First-principles data

a-InGaZnO4 (low density, 5.53 g/cc), O atom (bonded to 1 In, 1 Ga and 1 Zn; to 1 In, 1 Ga and 2 Zn without the defect; 2.23 Å from the defect) at an O vacancy with one H 3.2 Å away (charge -1; as H on metal; the missing O was bonded to 3 In and 1 Ga; the metals nearest to the vacant site are Zn at 1.4 Å, In at 1.8 Å, In at 2.3 Å, Ga at 3.0 Å and Ga at 3.5 Å)
functional: LAK on r²SCAN geometries
remark: such values missed their lab check; a learned potential made the glass; metals trap two of the electrons, and in HSE06 such forms are almost never as stable as charge +1; includes a lasting rearrangement of the glass
nuclear quadrupole coupling constant C_Q of ¹⁷O: 5.23 MHz

SiC (F-43m, no. 216), PKA on the C sublattice, primary knock-on atom with 4 bonds to Si, given 35.7 eV of kinetic energy along [-0.2 -1 -0.57], 29° from head-on with a bonded neighbor, aimed 0.9 Å wide of the Si atom 1.6 Å ahead, one 184-atom simulation at 0 K
functional: DFT-r2SCAN
remark: not checked against measurements
maximum potential energy along the trajectory relative to the perfect crystal: 27.48 eV

alpha-Al2O3 (R-3c), Hf on Al's site next to Y on Al's site, charge +1, atom: Hf with 6 O at 1.99 to 2.09 Å, part of the defect
functional: DFT-r2SCAN
Hf Bader charge q (ground state): 2.60 e

α-cristobalite SiO2(101) surface with 4.9 single silanol groups/nm², reaction O-SiH2(NHtBu)* + iPrOH → O-SiH2(OiPr)* + tBuNH2 (co-reactant's ligand exchange; following O-H* + SiH2(NHtBu)2 → O-SiH2(NHtBu)* + tBuNH2; the grafted Si is bonded to one O of the surface), simulation cell of area 1.63 nm²
functional: rev-vdW-DF2//r²SCAN+rVV10
remark: r2SCAN+rVV10 missed its lab check on barriers; a higher saddle may lie on the way; the by-product is still bonded
Ea,rev (from adsorbed products): 0.11 eV

reaction Ru(acac)2(CO)2(g) + 2 BH3(g) → Ru(s) + 2 BH2OC(CH3)(CHC(CH3)(O))(g) + 1/3 CHCCHCO(g) + 2/3 HCHO(g) + 1/2 O2(g), acac: acetylacetonate
functional: rev-vdW-DF2
remark: this method missed its lab check, putting depositions too far uphill
reaction energy (electronic): -0.45 eV
Gibbs free energy of reaction at 200 °C and 1 bar partial pressure of each gas: -0.71 eV
Gibbs free energy of reaction at 300 °C and 1 bar partial pressure of each gas: -0.79 eV
Gibbs free energy of reaction at 400 °C and 1 bar partial pressure of each gas: -0.86 eV

*HCO → *CO + *H on Ni2Al3(10-11) (Al-terminated)
functional: r²SCAN+rVV10//rev-vdW-DF2
remark: not checked against measurements
reaction energy with each species adsorbed separately: 1.02 eV

hexagonal La2O3 (P-3m1, no. 164), Hf_La-Si_La, charge +2, at a 4-fold site of O, C1 but nearly Cs symmetry, local vibrational mode: the highest of 4 found about its light atoms, mainly a stretch of O-Si
functional: RPBE at r²SCAN's lattice
remark: its lab check passed, but had no case like this
harmonic vibrational wavenumber: 854 cm⁻¹

NiGe (Pnma, no. 62), isostructural with MnP, axes chosen so that b < a < c, pulled parallel to [010], only the axial stress nonzero
functional: RPBE
remark: not checked against measurements
nominal tensile strain at the stress maximum: 16.2 %